At the r²SCAN on HSE06 geometries level, Ba on Hf's site next to Sn on Hf's site in monoclinic HfO2 [P21/c] (charge -1, spin 1/2, about C1 symmetry, nucleus: Hf with 7 O at 2.02 to 2.32 Å, 2.11 Å from the atom with the most spin) (remark: the isotropic part lacks core polarization) shows an isotropic hyperfine coupling constant of ¹⁷⁷Hf of -10.8 MHz and a ¹⁷⁷Hf dipolar HFC A_dip (A∥ = A_iso + 2A_dip) of 0.82 MHz.